1. hafnium ditelluride (#164): vdW-DF3-opt2 formation energy from the elements -0.81 eV/atom
2. alpha-Ga2O3 (R-3c): r2SCANh formation energy from the elements -2.10 eV/atom; vs experiment: Ga2O3 (β, monoclinic, C2/m): formation enthalpy = -1089.1 kJ/mol
3. 2H delafossite silver cobalt oxide: r2SCAN+U formation energy from the elements -0.94 eV/atom
4. La₄PtSe₃ (#65): r2SCAN+rVV10 formation energy from the elements -1.99 eV/atom